We ran PBE+D4 on InGa2Al3As2P4 (Cm) and found that its average electron effective mass is 0.20 m_e.
When a 2D sheet of YCI (#12) (thickness of 2 layers) is calculated with LDA, the work function φ is 4.66 eV.
We ran PBE on zinc-blende SiGe (F-43m) and found that its lattice constant a is 5.612 Å, its crystallographic density D_x is 3.784 g/cc, its average nearest-neighbor distance is 2.430 Å and its Si–neighbour distance averaged over the 4 closest atoms is 2.430 Å.
When a (100)-oriented surface of MgHg2Te3 (magnesium mercury telluride) (#119) (6.9 Å thick film) is calculated with HSE06@PBE, the theoretical band gap is 1.69 eV.
When In2Ga6Te2SbSe5 (#156) (mid pair) is calculated with LDA (remark: doubtful: it includes the strain energy of another functional's geometry), the pair interaction energy E_int (negative values indicate attraction) is 0.466 eV.
When a (110)-oriented surface of B1 LuS (7.5 Å thick film) is calculated with PBEsol, the average nearest-neighbor distance is 2.612 Å, the film thickness measured between the outermost atomic centers is 5.792 Å and the minimum nearest-neighbour distance is 2.564 Å.
We ran HSE06 on a (110)-oriented surface of half-Heusler YPtSb (13.8 Å thick film) and found that its electron affinity χ is 3.56 eV.
We ran LDA on a (100)-oriented surface of rutile WO2 (12.3 Å thick film) and found that its average nearest-neighbor distance is 1.930 Å, its film thickness measured between the outermost atomic centers is 12.45 Å and its minimum nearest-neighbour distance is 1.868 Å.
When K3Na3Sb2O8 (#3) is calculated with HSE06@PBE, the theoretical band gap is 3.75 eV.
When a (110)-oriented surface of intermetallic Li3Cd (#225) (9.3 Å thick film) is calculated with PBEsol, the work function φ is 3.32 eV.
When a (010)-oriented surface of intermetallic TiPtCuAl3 (#38) (7.4 Å thick film) is calculated with r2SCAN (remark: doubtful: it includes the strain energy of another functional's geometry), the E_surf is 1.89 J m-2.
We ran PBE on Ti2NbCN2 (#164) and found that its elastic stiffness constant C33 is 476.9 GPa and its elastic stiffness constant C44 is 201.6 GPa.